TiTa$_{2}$Pt in P4$_{2}$/mmc
functional: r2SCAN meta-GGA
absorptive part of the interband relative permittivity at 0.5 eV: 77
absorptive part of the interband relative permittivity at 0.75 eV: 59
absorptive part of the interband relative permittivity at 1 eV: 44
absorptive part of the interband relative permittivity at 1.25 eV: 43
absorptive part of the interband relative permittivity at 1.5 eV: 51
absorptive part of the interband relative permittivity at 2 eV: 36

MgVB$_{3}$ in Cmcm
functional: r2SCAN meta-GGA
⟨q$_{Bader}$⟩(Mg): 1.60 e
⟨q$_{Bader}$⟩(V): 1.32 e
⟨q$_{Bader}$⟩(B): -0.97 e

CsLiIn$_{2}$Cl$_{8}$ in R$\bar{3}$
functional: r2SCAN+rVV10
5p-projected electron count per Cs site in the occupied bands: 6.0
normalized first moment of the occupied Cs 5p projected density of states about the VBM: -5.68 eV
5s-projected electron count per In site in the occupied bands: 0.8
normalized first moment of the occupied In 5s projected density of states about the VBM: -5.88 eV
5p-projected electron count per In site in the occupied bands: 1.4
3p-projected electron count per Cl site in the occupied bands: 5.5

KYbO$_{2}$ in P6$_{3}$/mmc
functional: r2SCAN meta-GGA
valence-band hole effective mass within the ab plane: 1.9 m_e